Simulation summary

unsupported (111) nanosheet comprising 5 cationic layers of m-Hf0.5Zr0.5O2 (P21/c), Hf and Zr in alternate planes, with 4 × (O replaced by 2 F) on each face per 49 Å² cell; PBEsol on r2SCAN+rVV10 geometries (remark: not checked against measurements); surface formation energy (mean of both faces, relative to the crystal and free HF and H2O at 0 K) -0.69 J/m2; E_rel w.r.t. bulk monoclinic P21/c, HF(g) and H2O(g) at 0 K -209.9 meV per cation; surface reaction energy for HF on the bare film, per O swapped for 2 F with H2O eliminated (negative if downhill) -1.549 eV; magnitude of the vacuum-level offset between the two faces 0.19 eV
clean (001) face of TiSi2 in the C54 structure, surface Ti atom (bonded to H and 8 Si; level with the adsorbate-free surface's top heavy atom) beside intact adsorbed trisilylamine, coverage 0.64 per nm²; r2SCAN on r2SCAN+rVV10 geometries (remark: the thin slab distorts; the surface is metastable, as it has a lower form; at best metastable, as a reacted form is lower; a bond of the surface opens); Q_Bader of Ti (ground state) 1.23 e; atoms-in-molecules (AIM) charge on Ti with the core vacancy present and its charge counted 0.83 e
non-crystalline InGaZnO4, one He atom, at one cell's lowest site, centred 2.27 Å from the nearest atom of the undisturbed glass, closest contact He to Ga 2.31 Å; PBE0-D3(BJ) on r2SCAN+rVV10 geometries (remark: not checked against measurements; a learned potential made the glass); solution energy (relative to the free gas, negative if bound) 0.22 eV
hydroxylated m-ZrO2(-111) with 4.5 bridging OH/nm², reaction O-[C3H9Si]* + MoO2Cl2 → O-MoO2Cl* + [C3H9Si]Cl at a full inhibitor layer of (dimethylamino)trimethylsilane (bound by SiMe3(NMe2) + H* → SiC3H9* + C2H7N; 3.0 per nm²), 1.33 nm² cell; optB88-vdW//r2SCAN+rVV10 (remark: not checked against measurements); reaction energy from the separated reactants to the adsorbed products -1.09 eV; reaction energy including product desorption, relative to the separated reactants -0.71 eV
S at the Rh(111)/α-quartz SiO2(0001) coincidence interface with O-terminated SiO2, one solute atom per 0.81 nm², matched at 13:4 surface cells, rotated by 13.9°, SiO2 strained by -1.5% and -1.5%; r2SCAN (remark: not checked against measurements; an idealized interface, with no sites tried inside the SiO2; the host has moments that may be an artifact; the fracture surfaces are metastable; the bare oxygen-rich face may have a lower form); free-surface segregation energy of a solute from a substitutional site in bulk Rh to the Rh fracture surface (negative if bound) -4.96 eV
ligand redistribution CrO2Cl2(g) + Si2H6(g) → CrH(O)2Cl(g) + SiH3SiH2Cl(g); PW6B95-D3(BJ)//ωB97X-D3(BJ) (remark: not checked against measurements; a species has a lower, rearranged form); ΔH_rxn at 298 K 4.1 kJ/mol
an O vacancy with added S near the interface of amorphous Al2O3 on amorphous In3GaZn2O8, 0.4 Å into the amorphous In3GaZn2O8 from interface 1; r2SCAN (remark: one site in one model; not checked against measurements); energy gain on capture of a free S atom (positive if bound) without change of the charge state +1 3.58 eV; energy gain on capture of a free S atom (positive if bound) without change of the charge state 0 4.27 eV
HfO2/SiO2 doped with Al on (001)-oriented Si, O atom (bonded to 2 Si at 1.66 to 1.68 Å and 1 Hf at 2.74 Å; 0.8 Å into the amorphous SiO2 from the SiO2/HfO2 interface nearest the channel's lower face) in a stack; PBEsol ΔSCF on HSE06 geometries (remark: atoms' shifts narrowly missed their lab check; one small model of the interface); ΔBE(O 1s) vs. the interior mean of the a-SiO2 on the channel's top surface 0.75 eV; O 1s binding energy shift due to initial-state effects, relative to the line averaged over the interior of the amorphous SiO2 film on the channel's upper side 1.03 eV; O 1s BE shift due to final-state effects, relative to the average line inside the amorphous SiO2 layer on the upper side of the channel -0.28 eV
an adlayer of NH on Al-terminated γ-TiAl(110), 1.37 nm² cell; rev-vdW-DF2 (remark: not checked against measurements; the surface itself rearranges; may be far too high, as forms that rebuild the surface were set aside); mean energy of formation per adsorbate from NH3(g) and H2(g) at 15.3 per nm² -0.79 eV
sinoite (disilicon dinitride oxide), Mg(i) center; r2SCAN (remark: this charge state isn't settled); r_min(Mg–O), charge state q = -2 1.93 Å
amorphous indium gallium zinc oxide with an atomic ratio of In:Ga:Zn = 1:1:2, Zn atom (neighbours O at 1.83, 1.91 and 2.20 Å; H at 1.65 Å; nearest metal Ga at 2.74 Å; 1.65 Å from the defect) at an O vacancy holding one H (charge +1; as H on metal; the missing O was bonded to 1 In and 3 Zn; nearest metals Zn at 1.8 Å, In at 2.1 Å, Zn at 2.3 Å, Zn at 2.5 Å and Zn at 3.6 Å); r2SCAN (remark: such values missed their lab check; a learned potential made the glass); ⁶⁷Zn NMR quadrupolar coupling parameter C_Q 33.0 MHz; ηQ 0.79
bare β-Si3N4(0001), O atom (in C2H3O; bonded to C, and to Si of the surface) of reacted acetic acid (split into C2H3O (on N and Si) and OH (on Si)), coverage 0.67 per nm²; r2SCAN ΔSCF on r2SCAN+rVV10 geometries (remark: its lab check passed, but had no case like this; the surface is metastable, as it has a lower form; other products may be lower; less sure, as electrons probably drifted into a level that the hole pulls down); O 1s BE (vs. E_vac of the adsorbate-free surface, one-point calibration to experiment) 538.98 eV
H_i in a-Ga2O3, charge 0, with H bonded to Ga at 1.77 Å, and 1.86 Å from the nearest O; r2SCAN (remark: a learned potential made the glass); Bader charge of the hydrogen atom -0.12 e
polar orthorhombic Hf0.5Zr0.5O2 (space group Pca2₁), clamped to the polar phase's (001) plane at -1% biaxial strain, in its own lowest orientation, one quasi-random Hf16Zr16O64 cell; HSE06 on r2SCAN+rVV10 geometries (remark: not checked against measurements); film energy relative to the polar orthorhombic phase (Pca2_1) film 0.0 meV per formula unit
silicon carbide (P63mc, No. 186), substitutional P on the C site at the (4,1) stacking fault on the (0001) plane, 4H polytype, Zhdanov numbers counted towards the Si face, charge +1, relative to its cubic site in the bulk on the polar fault's lower-energy side; PBEsol on rescaled r2SCAN geometries (VASP) (remark: not checked against measurements; uncertain by about 0.005 eV from the potential step across the fault); segregation energy E_seg (negative if favorable) in locally cubic stacking, 0.3 Å from the fault center on the anion-face side 0.102 eV; site energy at 2.2 Å from the fault center toward the cation face (cubic stacking) 0.155 eV; segregation energy E_seg (negative if favorable) in locally cubic stacking, 2.8 Å from the fault center on the anion-face side 0.008 eV
gas-phase electron-impact dissociative ionization CH2(SiH3)2 + e⁻ → CH2SiH3⁺ (rearranged) + SiH3 + 2e⁻, parent molecule: 1,3-disilapropane; PBE0-D3(BJ)//ωB97X-D3(BJ) (remark: not checked against measurements); thermochemical threshold Eth(0 K) 10.58 eV
ZB indium phosphide, Mo(In) center, charge +1, 2 unpaired electrons, no free-carrier scattering, 1e20 defects/cm³; HSE06 (partly with r2SCAN force constants) + T-matrix and Boltzmann transport (remark: the same calculation in r2SCAN missed its lab check on dopants that give free carriers; the defect's scattering is probably a little low; leaves out scattering by the defect's spin or reorientation); average inverse phonon lifetime due to defects at 0.5 THz 0.012 ns⁻¹; average inverse phonon lifetime due to defects at 1 THz 0.37 ns⁻¹; average inverse phonon lifetime due to defects at 1.5 THz 4.2 ns⁻¹; average inverse phonon lifetime due to defects at 2 THz 22 ns⁻¹; average inverse phonon lifetime due to defects at 3 THz 36 ns⁻¹
surface-chlorinated monoclinic HfO2(-111) (Cl coverage: 9.2 atoms/nm²), reaction Hf* + 4 Cl* + 2 Htfac(g) → Hf vacancy + HfCl2(tfac)2(g) + 2 HCl(g) (tfac = trifluoroacetylacetonate) at a top Hf atom (originally bonded to 4 O and 3 Cl), 1.31 nm² cell; r2SCAN+rVV10 (remark: this method missed its lab check on which materials etch; includes the strain of a crowded layer; may include a rearrangement of the surface); ΔE_rxn per atom removed (overall reaction) 0.60 eV
Mo3Al8 (C2/m, No. 12), 0.2 at.% excess Mo, cell with β = 101°; PBEsol + dilute-defect thermodynamics (remark: the same calculation in r2SCAN missed its lab check on diffusion in compounds); Ea,eff for V_Al-mediated diffusion along [001] at 300 °C (formation + migration) 2.67 eV; Q_eff (Al interstitial, ∥ c, 300 °C), formation plus migration 5.54 eV
lone niobium atom on a free-standing one-layer 1T-HfSe2 membrane with one missing Se atom in the top face, at the transition state for passing through; r2SCAN+rVV10 (remark: the spin state depends on the k-mesh); Nb magnetic moment (Hirshfeld) 0.90 μ_B; total spin moment of the cell 1 μ_B
the gas-phase dissociative ionization e⁻ + SiEt(NMe2)2 → Si(NMe2)2 + C2H5⁺ + 2 e⁻; ωB97M-V//ωB97X-D3(BJ) (remark: not checked against measurements); thermochemical threshold Eth(0 K) 9.47 eV
otherwise clean Ge(001)-2×1, with its top layer of Si, reaction Cl* + H* → HCl(g) (recombinative desorption) at neighbouring atoms of two dimers in one row (Si-Cl and Si-H), 2.56 nm² cell; transition-state theory on rev-vdW-DF2//r2SCAN+rVV10 (remark: r2SCAN+rVV10 missed its lab check on barriers; a state with two lone dangling bonds may have a lower, spin-polarized form; the products lie above the transition state; the saddle may be that of another motion); log10 of the rate coefficient for crossing the barrier, in s⁻¹, at 300 °C -3.4; log10 of the rate coefficient for crossing the barrier, in s⁻¹, at 400 °C -0.8; log10 of the rate coefficient for crossing the barrier, in s⁻¹, at 500 °C 1.1
MoSi2(112) (tetragonal, Si termination) with Mg on one top-plane Si site; RPBE on rescaled rev-vdW-DF2 geometries (remark: the same calculation in rev-vdW-DF2 missed its lab check on pure metals); E_sub (Mg replacing Si, solid Mg and Si as references) -0.21 eV; E_seg (vs. equivalent site 4.4 Å deep, negative when this site is preferred) -1.68 eV
bare Mo(110), band of the symmetric C-H stretch of CH2 bonded to C and S (one mode per cell) at the reacting site after the step EtSH → SEt* + H* (EtSH dissociates at a bond to H), 1.1 nm² cell; r2SCAN+rVV10 (remark: not checked against measurements; the product may have lower forms); infrared intensity I⊥ (per cell, field perpendicular to the surface plane) 0.7 km/mol